DFT results

VRuAs (F$\bar{4}$3m)
functional: r2SCAN meta-GGA
static dielectric constant: 45.0

RbHS (Cmcm), P = 3 GPa, initial space group Cmcm
functional: r2SCAN meta-GGA
static dielectric constant: 5.7